DFT results

polar orthorhombic (Pca21) Hf0.5Zr0.5O2 with Ba on 3.12% of the cation sites and compensating vacancies on 1.56% of the O sites ((111) film at +2% biaxial strain, one quasi-random Zr16Hf15BaO63 cell, uniform polarization reversal with oxygen crossing the cation planes, through Pbcm) was studied in GGA-PBEsol (remark: not checked against measurements), where its energy barrier for polarization reversal equals 154.4 meV per formula unit, its energy of the switched state relative to the initial state, with the dopant sites unchanged equals 2.3 meV per formula unit and its ferroelectric polarization P_s along c, half of the total reversal 2P_s equals 67.9 μC/cm².

cubic ZnS (F-43m) with Al on 1.56% of the Zn sites (4.0×10²⁰ cm⁻³) (periodic array of neutral dopants, at the undoped r2SCAN lattice, no spin-orbit coupling) was studied in r²SCAN (remark: the same calculation in HSE06 missed its lab check), where its E_F − E_V equals 3.419 eV, its absorption-edge blueshift equals 0.777 eV, its conduction-electron optical mass m_opt equals 0.361 mₑ and its bare plasma frequency ω_p equals 1.23 eV.

Within HSE06-D3(BJ)//r2SCAN+rVV10, the reaction O-H* + SiCl4 → O-SiCl3* + HCl (first ligand exchange) on hydroxylated wurtzite ZnO(0001) bearing 5.6 bridging OH groups per nm² (lateral cell size 1.08 nm²) (remark: the polar slab has an unscreened field) is found to have a theoretical electronic gap of the thin slab model with its surface states prior to the reaction step of 2.82 eV, a vacuum-aligned highest occupied eigenvalue of the initial slab of -4.97 eV and an E_LUMO of the slab vs. vacuum (before the step) of -2.15 eV.

A gain peak (mostly the rock of CH3 bonded to N; the 2nd highest in wavenumber of 3 such) in the infrared difference spectrum (after less before, reacting groups only, field normal to the surface, 20 cm-1 line width) of the step S-H* + Hf(NMe2)4 → S-Hf(NMe2)3* + HNMe2 on germanium (100)-(2×1) surface with one SH group and one hydrogen atom per dimer and the groups lined up on one side of the row (A_cell = 1.3 nm²) was studied in r2SCAN+rVV10 (remark: not checked against measurements; the product may have lower forms), where its increase in I_IR per cell, reported as one line of the same peak amplitude equals 5.4 km/mol.

Within DD-RSH-CAM, B at an interstitial site in InAlP2 [P-4m2] is found to have a distance between B and its nearest neighbor P in the +3 charge state of 1.95 Å, a distance between B and its nearest neighbor P in the +1 charge state of 1.88 Å, a distance between B and its nearest neighbor P in the 0 charge state of 1.89 Å, a distance between B and its nearest neighbor P in the -1 charge state of 1.94 Å and a distance between B and its nearest neighbor P in the -2 charge state of 1.84 Å.

Within optB88-vdW//rev-vdW-DF2, C2H5_ad on the ruthenium (0001) facet already bearing Cp ligands at a surface density of 1.9 nm⁻² (lateral cell area: 1.59 nm²) (remark: the same calculation in rev-vdW-DF2 missed its lab check on clean surfaces) is found to have an energy of formation from CH4(g) and H2(g) of 1.05 eV.

A Zn atom (with a share of the trapped electrons; neighbours O at 1.94, 2.05 and 2.23 Å; nearest metal In at 2.68 Å; 1.95 Å from the defect) at an O vacancy with one H 4.8 Å away (charge -1; as H on metal; the missing O was bonded to 1 In and 2 Zn; the metals nearest to the vacant site are In at 1.4 Å, Zn at 2.0 Å, Zn at 2.5 Å, Zn at 3.1 Å and Zn at 3.3 Å) in amorphous InGaZnO_x (In/Ga/Zn molar ratio 1/1/2) was studied in r²SCAN (remark: a learned potential made the glass; metals trap two of the electrons, and in HSE06 such forms are almost never as stable as charge +1), where its number of s electrons gained within the atom's sphere on introducing the defect equals 0.05.

Within B3LYP-D4/C-PCM, the first transition state in the aqueous cleavage of the Sn-O bond of Sn(CH3)(OH)2-OSn(OH)2CH3 (a cluster model of a tin-oxo resist) by HO2⁻ (keeping its O-O bond) (3 further explicit waters, etchant at 1 mol/L, a path on which the metal first binds the new group; at this point: Sn-O forms and 2 H transfers) is found to have a distance between the central Sn and the leaving O of 2.156 Å, an absolute value of the imaginary frequency of 825 cm^-1, a length of the forming Sn–O bond of 2.410 Å and an angle between the incoming and leaving groups at the reaction center of 84 deg.

Within rev-vdW-DF2, Al(CH3CH(CH2)CH3)2 adsorbed on Al-terminated NiAl(100) (remark: this method missed its lab check; some starts fell apart, so it may be short-lived) is found to have a formation energy relative to Al(s), CH4(g) and H2(g) of 3.56 eV.

Within HSE, a Mg-for-Hf substitution in HfO2 [Pca2_1] (total magnetic moment 1 μB for q = +1 and 0 μB for q = 0, metastable configuration at q = 0) (remark: the same atoms are lower as another defect; from an extrapolated curve; such values missed their lab check) is found to have an E_rel (q = +1, from the q = 0 geometry) of 1.20 eV and a mean number of phonons emitted (Huang–Rhys factor) on relaxing in charge state +1 from the charge 0 geometry of 34.

Within LAK on r2SCAN geometries, germanium-doped AlSb (F-43m) with a dopant concentration of 2.7×10²⁰ atoms/cm³ (1.56% of the antimony replaced) (periodically arranged neutral impurities, cell dimensions from r2SCAN+rVV10 for the undoped crystal, no spin-orbit interaction) (remark: not checked against measurements) is found to have a free holes per dopant of 1.

Within PBEsol ΔSCF on r2SCAN+rVV10 geometries, an O atom (in C5H2F5O2; bonded to H and C, and to Al of the surface; donating an H bond to O) of reacted hexafluoroacetylacetone (enol) (split into C5H2F5O2 (on Al and N) and F (on Al)) on bare AlN(10-10) (coverage 1.08 per nm²) (remark: not checked against measurements; other products may be lower) is found to have a ΔE_B(O 1s) relative to O bonded to H and C in the free Hhfac molecule of -1.01 eV.